{"compound": "TaNbMo12", "space_group": "R-3", "method": "r2SCAN+SOC", "remark": "doubtful: it includes the strain energy of another functional's geometry", "mixing energy relative to NbMo6 and TaMo6 in the R-3 structure [meV atom⁻¹]": -0.260}